DFT results

* Gd2Rh6BC [Fm-3m]: MACE-MPA-0 (machine-learned potential) enthalpy of formation -0.65 eV/atom
* CaSn3Se4 [Pm-3m]: PBEsol enthalpy of formation -0.84 eV/atom